Calculated properties

Within r2SCAN, the point defect Ge_P in InAlP₂ (P4̄m2, no. 115) is found to have a unpaired electrons (charge +1) of 0.0, a unpaired electrons (charge 0) of 1, a unpaired electrons (charge -1) of 0.0 and a local moment on the Ge atom (charge 0, in its PAW sphere) of 0.20 μB. Within HSE06, a nearest-neighbor Hᵢ–V_P pair in GaP (charge +1, spin 1/2, about Cs symmetry, nucleus: H with 1 Ga at 1.60 Å, part of the defect, 2.79 Å from the atom with the most spin) (remark: this charge is never the stable one) is found to have a principal ¹H hyperfine value (smallest in size) of 30.6 MHz, a principal ¹H hyperfine value (middle in size) of 31.8 MHz and a principal ¹H hyperfine value (largest in size) of 48.9 MHz. A nearest-neighbor Mg_Si–Cl_C pair in 4H-SiC (4H polytype, charge 0, spin 1/2, on the hexagonal site of C and the quasi-cubic site of Si, about C1 symmetry, nucleus: C with 4 Si at 1.83 to 1.90 Å, 1.83 Å from the atom with the most spin, the higher in isotropic coupling's size of 2 such) was studied in HSE06, where its isotropic ¹³C hyperfine coupling a equals 28.0 MHz, its axial ¹³C hyperfine coupling b (A∥ = a + 2b) equals 2.21 MHz, its net spin on the atom (in its Voronoi cell) equals 0.032 electrons, its net s spin on the atom (in its PAW sphere) equals 0.004 electrons and its net p spin on the atom (in its PAW sphere) equals 0.005 electrons. tetragonal (P42/nmc) ZrO2 with Sc on 6.25% of the cation sites and W on 3.12% of the cation sites (stress-free, one quasi-random Zr29Sc2WO64 cell) was studied in r2SCAN+rVV10, where its effective coordination number of O equals 3.2 and its mean bond length of O equals 2.134 Å. Within RPBE//rev-vdW-DF2, the reaction NH3* + O* → NH2* + OH* on Ir(111) precovered with 6.8 CN per nm² (slab cell with a surface area of 1.03 nm²) (remark: not checked against measurements; the layer rearranges into a higher form than its reference, and a lower one may exist; the search may have missed a lower arrangement of the layer) is found to have a reaction energy (each species adsorbed separately) of 1.13 eV. Within PW6B95-D3(BJ) on a saddle from the learned potential OrbMol-v2, the gas-phase protolysis Ir(cod)Cp + HCl → Ir(cod)Cl + CpH (cod: 1,5-cyclooctadiene) (remark: not checked against measurements; DFT didn't confirm this saddle) is found to have a transition-state electronic energy relative to the separated reactants (singlet path) of 85.1 kJ/mol. the reaction Ru(C2H5)Cp(CO)2* → Ru(CH3CH)Cp(CO)2* + H* on Ru(10-15) precovered with 11.8 H per nm² (slab cell with a surface area of 1.69 nm²) was studied in r2SCAN+rVV10//rev-vdW-DF2 (remark: the same calculation in rev-vdW-DF2 missed its lab check on clean surfaces' barriers; it binds differently on the clean surface; the top lies below the separated reactants or products), where its energy of the transition state less that on the clean surface, both relative to the gas equals 0.67 eV. the reaction Al(N(CH3)2)3* → Al(N(CH3)2)2* + N(CH3)2* on Al/Ni-terminated NiAl(110) precovered with 3.7 PF3 per nm² (1.64 nm² cell) was studied in harmonic transition-state theory on optB88-vdW//rev-vdW-DF2 (remark: the same calculation in rev-vdW-DF2 missed its lab check on clean surfaces' barriers; may be too fast, as any rise to the separated fragments isn't counted), where its log10 of the reaction probability per collision from the gas (300 °C, if the layer doesn't block it) equals -2.6. The recoil ejection of H from the surface of hydrogen-terminated silicon (100)-(2×1) with singly capped dimer atoms, modified by adding 0.8 × 10¹⁴ cm⁻² of HF (H bonded to 1 surface Si atom and 0.01 Å lower than the highest atom, initial velocity along the outward normal, 1.18 nm² supercell, T = 0 K) was studied in r2SCAN molecular dynamics (remark: this method missed its lab check on differences between elements' cohesive energies; from the kinematics of one elastic head-on hit from behind, so not a sputtering threshold), where its minimum He ion energy to give the threshold recoil equals 5.61 eV, its minimum Ne ion energy to give the threshold recoil equals 19.9 eV, its minimum Ar ion energy to give the threshold recoil equals 37.6 eV, its minimum Kr ion energy to give the threshold recoil equals 76.8 eV, its minimum Xe ion energy to give the threshold recoil equals 119 eV and its minimum electron energy to give the threshold recoil equals 1.66 keV. Within LAK on r2SCAN geometries, an O atom (bonded to 1 In and 2 Ga; 2.31 Å from the defect) at an O vacancy (charge 0; the missing O was bonded to 2 In and 2 Ga; nearest metals Ga at 1.3 Å, In at 1.9 Å, In at 2.2 Å, Ga at 2.6 Å and Ga at 3.6 Å) in a-InGaO (In:Ga = 1:1) (remark: such values missed their lab check; a learned potential made the glass) is found to have a quadrupole coupling C_Q of ¹⁷O of 5.11 MHz. Within CCSD(T)//PBE0-D3(BJ), the gas-phase reaction Sc(MeCp)3 + NH3 → Sc(MeCp)2(NH2) + MeCpH (remark: not checked against measurements) is found to have a reaction enthalpy at 298 K of 11.0 kJ/mol. The point defect Pt_C in cubic diamond (C) (charge -2, spin 1, about C3v symmetry, nucleus: C with 4 C at 1.51 to 1.55 Å, 4.01 Å from the atom with the most spin, mean of 3 alike) was studied in DD-PBE0 on HSE06 geometries (remark: the ground state is unsure), where its isotropic ¹³C hyperfine coupling a equals 9.46 MHz, its axial ¹³C hyperfine coupling b (A∥ = a + 2b) equals 0.83 MHz and its net spin on the atom (in its Voronoi cell) equals 0.014 electrons. Within ωB97M-V//ωB97X-D3(BJ), the protolytic elimination of HCl from Ta(CH₃)₃Cl₂ + HBr to form Ta(CH₃)₃BrCl in the gas phase (remark: this method missed its lab check on transition metals' reaction enthalpies) is found to have a reaction enthalpy at 298 K of 5.2 kJ/mol, a Gibbs energy of reaction at 100 °C and 1 bar of 3.4 kJ/mol, a Gibbs energy of reaction at 200 °C and 1 bar of 3.0 kJ/mol, a Gibbs energy of reaction at 300 °C and 1 bar of 2.6 kJ/mol and a Gibbs energy of reaction at 400 °C and 1 bar of 2.2 kJ/mol. the reaction 7 AlH3(N(CH3)3)(g) + 4 Ti(CH3)Cl3(g) → Al3Ti(s) + 3 TiCl4(g) + 4 AlH2(CH3)(g) + 7 N(CH3)3(g) + 13/2 H2(g) was studied in rev-vdW-DF2 (remark: this method missed its lab check, putting depositions too far uphill), where its electronic reaction energy equals 2.19 eV, its reaction free energy with each gas at 1 bar (200 °C) equals -4.17 eV, its reaction free energy with each gas at 1 bar (300 °C) equals -5.38 eV and its reaction free energy with each gas at 1 bar (400 °C) equals -6.59 eV. an unsupported 6-cation-layer (010) slab cleaved from ferroelectric o-ZrO₂ (Pca21) (polar axis: c, adsorbed H₂O: 4 per face, cell area: 27 Å²) was studied in HSE06 on r2SCAN+rVV10 geometries (remark: the same calculation in r2SCAN+rVV10 missed its lab check; the bare film is only metastable), where its energy change from the bare film (per H2O taken up, negative if favorable) equals -1.007 eV. an N-Si2Ga dangling bond near the polar Al₀.₂₅Ga₀.₇₅N/Si₃N₄ interfaces (1.4 Å into the amorphous Si3N4 from interface 1, the metal face, (0001), of Al0.25Ga0.75N against Si3N4, total charge 0, reaction: N-H → bare N + H on a nearby anion) was studied in HISS + transition-state theory with a kT/h prefactor (remark: one path at one site in one model; a route with other bond changes is lower; not checked against measurements), where its log10 of the zero-point-corrected forward rate per second (at 125 °C) equals -4.1, its log10 of the zero-point-corrected forward rate per second (at 400 °C) equals 3.1, its log10 of the zero-point-corrected reverse rate per second (at 125 °C) equals 8.5 and its log10 of the zero-point-corrected reverse rate per second (at 400 °C) equals 10.6. EtOH adsorbed on fluorinated anatase TiO2(001), with 4.7 terminal F per nm² (coverage 0.78 per nm², intact) was studied in rev-vdW-DF2//r2SCAN+rVV10 (remark: not checked against measurements; the real surface's reconstruction is left out), where its adsorption energy (negative if bound) equals -1.11 eV. Within r2SCAN+rVV10, polar orthorhombic Hf₀.₂₅Zr₀.₇₅O₂ (space group 29) with cation-site Ca at 3.12% and compensating O vacancies on 1.56% of the O sublattice (zero stress, single Zr₂₄Hf₇CaO₆₃ SQS, homogeneous polarization switching via Pbcm, O ions crossing the cation planes) (remark: this method missed its lab check; real films switch at far lower fields) is found to have an intrinsic coercive field from the path's steepest slope (forward) of 15.3 MV/cm and an intrinsic coercive field from the path's steepest slope (backward) of 15.4 MV/cm. Within r2SCAN+rVV10, a bilayer of GaSe-type GaInS2 (S-In-Ga-S from the bottom) on ZrS2 with its upper layer shifted 5/6 of the cell's long diagonal from AbC CaaC stacking (stacking written bottom first, anion sites capitalized, strained to a common cell, AbC AbbA stacking sits at 1/3) (remark: not checked against measurements) is found to have an energy relative to AbC AbbA stacking of 45.04 meV per unit cell, an interlayer spacing between the facing atomic planes of 3.389 Å and an electrostatic potential step (vacuum above minus below) of 465.1 mV. Within ωB97M-V//ωB97X-D3(BJ), the gas-phase ligand exchange SiF2(CH3)2 + Al(CH3)3 → SiF(CH3)3 + Al(CH3)2F (remark: not checked against measurements) is found to have an activation enthalpy at 298 K (from separated reactants, singlet path) of 52.1 kJ/mol. Within r2SCAN+rVV10, the reaction O-H* + SiI4 → O-SiI3* + HI (first ligand exchange) on monoclinic HfO₂(1̄11) bearing 2.3 terminal OH and 2.3 bridging OH per nm² (hydroxylated) (A_cell = 1.31 nm²) (remark: not checked against measurements; includes a rearrangement of the surface; the reference surface relaxed to a lower form; the surface rearranged as it relaxed) is found to have an adsorption energy before reaction (negative if bound) of -1.31 eV. The bound P–vacancy pair, with the vacancy on the Al site, in NbAl₃ (I4/mmm, no. 139) (lowest-energy Al site, P coordinated by 8 Al and 4 Nb, vacancy formation energy included, P referenced to P2 gas and Al to the pure element) was studied in r2SCAN+rVV10 on rescaled r2SCAN geometries (remark: not checked against measurements), where its solution energy (without zero-point energy) equals -0.42 eV and its solution energy (with zero-point energy from r2SCAN) equals -0.40 eV. Within r2SCAN ΔSCF, an In atom (neighbours O at 2.07, 2.17, 2.18 and 2.28 Å; H at 1.75 Å; nearest metal Ga at 3.22 Å; 1.75 Å from the defect) at interstitial H (charge -1; as H on metal; nearest metals In at 1.8 Å, Ga at 2.5 Å, Zn at 2.7 Å, In at 3.0 Å and Ga at 3.1 Å) in a-InGaZnO (In:Ga:Zn = 3:2:1) (remark: not checked against measurements; a learned potential made the glass; usually not the lowest form at this charge; without the cell's charged background, about 0.2 eV higher per unit of positive charge) is found to have a core-level In 3d binding-energy shift (relative to its element's mean in the defect-free film) of -0.23 eV. Within DD-r2SCAN, the point defect Na_Ca in CaF₂ (Fm3̄m, no. 225) (net spin moment: 1 μB for charge 0, 0 μB for charge -1) (remark: the carrier changes its orbital on the way; from an extrapolated curve; such barriers missed their lab check, and real ones can be far lower) is found to have a classical capture barrier from the configuration-coordinate curves (hole capture at charge -1) of 0.04 eV. The point defect Ptᵢ in GaAs (neutral charge state) was studied in r2SCAN (remark: rough, as an atom is too loosely held to be harmonic), where its stretching force constant between Pt and Ga (the 3 nearest Ga) equals 4.8 eV/Å² and its stretching force constant between Pt and As (the 3 nearest As) equals 4.4 eV/Å². amorphous InGaZnO₄ with an O vacancy, quenched at a rate of 3 K/ps (mean of 3 O sites, each with 2 In + 1 Ga nearest neighbours) was studied in HSE06 (remark: a learned potential made the glass; not checked against measurements; the RPA puts such levels lower in energy; leaves out sites that trap nothing; some of its traps are shallow in r2SCAN, and may ionise in a larger cell), where its transition level below conduction band (+2/0) equals -0.12 eV and its transition level below conduction band (+2/0, after any downhill hop at each charge) equals -0.12 eV. N2H4(ads) → NH2NH(ads) + H(ads) on Mo(321) at a Br precoverage of 6.3 nm⁻² (surface cell area 1.11 nm²) was studied in optB88-vdW//rev-vdW-DF2 (remark: the same calculation in rev-vdW-DF2 missed its lab check on clean surfaces' barriers; the barrier may be too high, as the path starts above the reactants' lowest state; any barrier to entering the layer is left out), where its energy of the transition state relative to the gas-phase reactant equals -0.78 eV. Within r2SCAN on r2SCAN+rVV10 geometries, a surface O atom (bonded to H, and to S of the adsorbate; accepting an H bond from O, donating an H bond to O; 0.7 Å above the adsorbate-free surface's top heavy atom) beside reacted atomic S (turned into HOS (with OH from the slab, on Si)) on hydroxylated α-quartz SiO₂(0001) (9.7 geminal OH/nm²) (at a coverage of 0.70/nm²) (remark: other products may be lower) is found to have a Bader charge of O (ground state) of -1.21 e and a Bader charge of O (with the core hole, counting its charge) of -0.74 e. Within r2SCAN, an α-In2Se3-type monolayer of Ga2SSe2 (S-Ga-Se-Ga-Se from the bottom) (the polar form is the one with its fourfold metal below, in a form that is polar, but stacked as AbBaC, on the polar form's lattice) (remark: not checked against measurements) is found to have an energy relative to the polar form of 1.74 meV per 5-atom cell. hydrogen interstitial in a-SnO₂ was studied in HISS (remark: a learned potential made the glass; not checked against measurements; only 4 of 18 sites gave a value; in r2SCAN it would probably ionise first at some sites; a larger cell would probably lower r2SCAN's barrier at some sites), where its standard deviation over sites of the lowest single-hop barrier (charge -1, from H on metal to a hydroxyl) equals 0.43 eV. Within HSE06 ΔSCF on r2SCAN+rVV10 geometries, a surface Si atom (bonded to 3 N, and to Co of the adsorbate; 0.2 Å below the adsorbate-free surface's top heavy atom) beside intact adsorbed CoCp(CO)2 on clean β-Si₃N₄(0001) slab (at a coverage of 0.67/nm²) (remark: its lab check passed, but had no case like this; the surface is metastable, as it has a lower form) is found to have a core-level Si 2p3/2 binding energy (from the vacuum level of the adsorbate-free surface, calibrated to one measured line) of 106.71 eV and a core-level Si 2p3/2 binding-energy shift (relative to the substrate's own line) of -0.10 eV. Within HSE06, interstitial Si near the interface of HfO2/SiO2 on Si(001) (2.2 Å into the amorphous SiO2 from interface 2, the first interface of SiO2 with HfO2, bonded to 4 O at charge +2, bonded to 2 O at charge 0) (remark: one site in one model; one charge is only metastable; includes a wider rearrangement of the stack; the defect moves or rebonds away from this site; not converged with the cell's size; its depth differs with its charge; this method missed its lab check) is found to have a transition level above valence band of Si (+2/+1) of 1.42 eV, a transition level below conduction band of Si (+2/+1) of -0.29 eV, a transition level above valence band of amorphous SiO2 (+2/+1) of 5.08 eV, a transition level below conduction band of amorphous SiO2 (+2/+1) of 2.39 eV, a transition level above valence band of amorphous HfO2 (+2/+1) of 4.61 eV and a transition level below conduction band of amorphous HfO2 (+2/+1) of 0.94 eV.